Computed values

(001)Si/SiO₂ structure at 1.5% equibiaxial compressive strain, Si atom (bonded to 1 H at 1.60 Å and 3 Si at 2.32 to 2.33 Å; bonded to the added H; 8.7 Å into the Si from the other interface) at interstitial H (charge +1; 8.1 Å into the Si from the interface) in a stack by DFT-HSE06 (remark: one small model of the interface) => ground-state intrinsic atomic orbital (IAO) charge on the silicon atom 0.22 e
Hf₀.₅Zr₀.₅O₂-on-SiO₂ dielectric stack on the (001) surface of silicon, Si atom (bonded to 4 O at 1.59 to 1.62 Å; 3.5 Å from the defect's centre; 1.7 Å into the amorphous SiO2 from the SiO2/Hf0.5Zr0.5O2 interface nearest the channel's lower face) at an O vacancy (charge +2; 0.9 Å into the amorphous Hf0.5Zr0.5O2 from the SiO2/Hf0.5Zr0.5O2 interface nearest the channel's lower face) in a stack by DFT-HSE06 (remark: one small model of the interface; includes a wider rearrangement of the stack; atoms move off their sites) => ground-state intrinsic atomic orbital (IAO) charge on the silicon atom 1.78 e
Si₀.₅Ge₀.₅ biaxially strained to match the underlying Si(001) substrate, Si atom (bonded to 3 Si at 2.36 to 2.60 Å and 1 Ge at 2.41 Å; 2.1 Å from the defect's centre; 0.5 Å into the Si from the interface) at a Ge vacancy (charge -2; 0.7 Å into the Si0.5Ge0.5 from the interface) in a stack by DFT-HSE06 (remark: one small model of the interface) => ground-state intrinsic atomic orbital (IAO) charge on the silicon atom -0.06 e